Simulation summary

We ran r2SCAN meta-GGA on Au8Ba3Zn3 (space group C2/m) and found that its states at the Fermi level per eV per atom of its element (Ba 5d) is 0.47, its states at the Fermi level per eV per atom of its element (Au 5d) is 0.053 and its states at the Fermi level per eV per atom of its element (Zn 3d) is 0.004.